Simulation summary

monoclinic Ba2SrTi3O9 (space group Cm)
functional: MACE-MPA-0+D3(BJ) (machine-learned potential)
shear modulus (Hill average): 68.12 GPa
Young's modulus (Hill average): 173.3 GPa
Poisson's ratio (Hill average): 0.272
longitudinal speed of sound in a polycrystal: 6.212 km/s
transverse speed of sound in a polycrystal: 3.475 km/s
elastic Debye temperature: 492.9 K